GAM gives ZrAgCu (space group P-6m2) a density of states within about 0.4 eV of the Fermi level of 0.684 states/eV per atom.
HSE06 gives Be at the Ge position (Be_{Ge}) in L12 Fe3Ge (sublattice concentration 1/8) a density of states within about 0.4 eV of the Fermi level of 0.406 states/eV per atom, a spin polarisation near the Fermi level of -36.69 %, a net spin moment of the cell of 67.8 μB and a largest spin moment on one atom of 3.024 μB.
optB88-vdW predicts that a neutral interstitial Cu atom (Cu_{i}) in GaAl2N2As (space group P1) (24-atom supercell) has a density of states within about 0.4 eV of the Fermi level of 0.119 states/eV per atom.
LDA predicts that SrMg11Pt (space group C2/m) has a density of states within about 0.4 eV of the Fermi level of 0.501 states/eV per atom.
r2SCAN+SOC gives In at the Pd position (In_{Pd}) in YPdAl5 (space group P4/mmm) (sublattice concentration 1/4) a density of states within about 0.4 eV of the Fermi level of 0.314 states/eV per atom.
rMS-RPBEl predicts that Nb2AsP (space group Imm2) has a density of states within about 0.4 eV of the Fermi level of 0.253 states/eV per atom.
r2SCAN predicts that La5Co2Ge (space group Fmmm) has a density of states within about 0.4 eV of the Fermi level of 0.878 states/eV per atom.
r2SCAN gives SrPtAl6 (space group P4/mmm) a density of states within about 0.4 eV of the Fermi level of 0.276 states/eV per atom.
EV93 gives a neutral vacancy on the Al sublattice (V_{Al}) (next to 1 N) in Al3N2As (space group P6_3mc) (48-atom supercell) a density of states within about 0.4 eV of the Fermi level of 0.073 states/eV per atom.
BEEF-vdW predicts that TiNb3C2P2 (space group P3m1) has a density of states within about 0.4 eV of the Fermi level of 0.291 states/eV per atom.
r2SCAN+SOC predicts that LaAu2ZnGa (space group F222) has a density of states within about 0.4 eV of the Fermi level of 0.556 states/eV per atom.
r2SCAN+D3(BJ) predicts that Nb3Te2 (space group Fmmm) has a density of states within about 0.4 eV of the Fermi level of 0.519 states/eV per atom.